Computed values

Compound, System, Method, Remark, Quadrupole coupling C_Q of ¹⁷O [MHz], Field-gradient asymmetry η
amorphous InGaZnO4, "O atom (bonded to 2 In, 1 Ga and 1 Zn; to 1 In, 1 Ga and 1 Zn without the defect; 3.63 Å from the defect) at an O vacancy (charge +2; the missing O was bonded to 1 In and 3 Zn; nearest metals Zn at 2.0 Å, In at 2.2 Å, Zn at 2.4 Å, Zn at 2.7 Å and Zn at 3.3 Å)", r²SCAN, such values missed their lab check; a learned potential made the glass; includes a lasting rearrangement of the glass, -3.15, 0.27